NbPt4S6Se4 (P3m1) / GGA-PBEsol / density of states N(E) averaged over approximately EF ± 0.4 eV 0.230 states/eV per atom
MgHgS2 (P2_1/m) / DFT-LDA / directional harmonic mean hole mass ⟨1/mh*⟩⁻¹ 0.397 m0
CdPb4S5 (I4/mmm), -2% [100] uniaxial strain / r²SCAN / effective mass of electrons 0.26 m0
Pd4PtTe (C2/m) / AM05 / density of states N(E) averaged over approximately EF ± 0.2 eV 0.841 states/eV per atom